First-principles data

When Pnma YF3(111) on F-43m ScAuSn(110) is calculated with r²SCAN+rVV10 with HSE06 band edges, the valence offset (film less substrate) is -7.14 eV and the conduction offset (film less substrate) is 3.01 eV.